Calculated properties

Q: What does DFT (r2SCAN) give for NdPd₂Sn₂ (I4/mmm) (remark: doubtful: the cell isn't fully relaxed)?
A: The volume is 22.9 Å³ per atom.